Simulation summary

We ran HSE06 on Ba5SnS6 [C2/m] and found that its theoretical bandgap is 2.6 eV.